DFT results

We ran optB88-vdW on Nb2VN3 (P-6m2, No. 187) ((0001) in-plane biaxial strain of +3.6%) and found that its computed energy gap is 0.00 eV. We ran rigid-ion Morse (force field) on ordered Zr0.5Ti0.5O2 (P-4m2, No. 115) (at a pressure of 10 GPa) and found that its V/N is 10.4 Å3/atom. We ran PBE+U on EuRu4Ni5Si4 (I4/mcm) and found that its cell parameter a is 8.189 Å and its length of lattice vector c is 11.56 Å. We ran HSEsol on a freestanding sheet of ordered Mo0.25W0.75Se2 (lattice fixed to that of MoW3S8) and found that its computed energy gap is 1.96 eV. When PtVGeSi (Pm, No. 6) ((001) in-plane biaxial strain of +1.5%) is calculated with PET-OMat-S (machine-learned potential), the strain-induced change in total energy is 3.983 meV per atom and the average in-plane stress (σxx + σyy)/2 (tensile > 0) is 2.667 GPa. We ran GGA-PBE on LaAgO3 (P63cm, No. 185) and found that its ρ is 6.236 g/cm^3, its avg. NN distance rNN is 2.141 Å, its cell parameter a is 6.865 Å, its length of lattice vector c is 11.54 Å and its average nearest-neighbor distance at the 7-coordinate La site is 2.492 Å. We ran GGA-PBEsol on AuCuAl4 (Cccm, No. 66) (-1.2% [100] uniaxial strain) and found that its electronic DOS in a window of about ±0.4 eV centered on the Fermi energy is 0.344 states/eV per atom, its strain-induced change in total energy is 1.018 meV per atom and its σ_uniaxial (tensile > 0) is -2.129 GPa. When Ag3As (Pm-3m, No. 221) is calculated with SCAN, the electronic DOS in a window of about ±0.2 eV centered on the Fermi energy is 0.293 states/eV per atom. When Ga2Al2N3Sb (Pm, No. 6) is calculated with GGA-PBEsol, the V/N is 14.7 Å3/atom. When ordered Ga0.5Al0.5Sb (R3m, No. 160) (-3% (0001) biaxial strain, out-of-plane dimension fixed) is calculated with LDA, the avg. NN distance rNN is 2.572 Å, the minimum distance from Al to its nearest neighbors is 2.576 Å and the longest center-to-vertex distance in the Al coordination polyhedron is 2.608 Å. When Fe3CoPd3Ni5 (Pmm2) is calculated with MACE-MPA-0 (machine-learned potential), the V/N is 12.5 Å3/atom. When IrCoSi2 (P21, No. 4) (-2% [100] uniaxial strain) is calculated with PET-OMat-S (machine-learned potential), the strain-induced change in total energy is 2.904 meV per atom and the σ_uniaxial (tensile > 0) is -3.910 GPa. We ran GGA-PBEsol on TaTiPd2Si4 (Pm, No. 6) and found that its computed energy gap is 0.00 eV. We ran PET-MAD-S 1.6 (machine-learned potential) on ordered W0.5Mo0.5O3 (P4mm, No. 99) and found that its V/N is 14.1 Å3/atom. We ran SevenNet-l3i5 (machine-learned potential) on ordered Ta0.5Nb0.5As0.5P0.5 (Cm, No. 8) ((010) in-plane biaxial strain of -0.75%) and found that its V/N is 16.9 Å3/atom. We ran GGA-PBE on zinc-blende ZnTe (+3% [110] uniaxial strain) and found that its ρ is 5.359 g/cm^3, its avg. NN distance rNN is 2.677 Å, its minimum distance from Zn to its nearest neighbors is 2.677 Å, its longest center-to-vertex distance in the Zn coordination polyhedron is 2.701 Å and its ⟨ε⊥⟩ is -0.805 %. Measurements on unstrained ZnTe (zincblende, F-43m) find a density of 5.72 g/cm³ (300 K). When NaLiZrMoO6 (R3) is calculated with GGA-PBE (remark: doubtful: it includes the strain energy of another functional's geometry), the ΔHf is -2.39 eV/atom. When SrSn3O4 (Cm, No. 8) is calculated with GGA-PBE (remark: doubtful), the mh* (harmonic average over directions) is 1.102 m_0. We ran GW (G0W0 from PBE) on ordered Mg0.5Zn0.5O (P-4m2, No. 115) and found that its computed energy gap is 3.92 eV. In the lab, Mg0.5Zn0.5O (alloy) shows a band gap of 4.5 eV (film). When ordered Ge0.2Si0.8 (R3m, No. 160) is calculated with GGA-PBE, the computed energy gap is 0.51 eV. Experimentally, Ge0.2Si0.8 (alloy, amorphous) has an optical gap of 1.62 eV (film, hydrogenated (a-Si1-xGex:H), glow discharge). When La2Pt3Pd3 (P-4m2, No. 115) ((100) in-plane biaxial strain of +1%) is calculated with PET-OMAD-S (machine-learned potential), the V/N is 18.5 Å3/atom. We ran HSE06@PBE on NaLiI6O16 (P-4) and found that its computed direct gap Eg,dir is 4.354 eV. We ran r²SCAN on kieserite-type H2FeSO5 (remark: not the ground state) and found that its minimum distance from O to its nearest neighbors is 0.986 Å and its longest center-to-vertex distance in the O coordination polyhedron is 1.765 Å. When Sr2Sc2FeO6 (P1, No. 1) is calculated with PBE+U, the ΔHf is -3.00 eV/atom.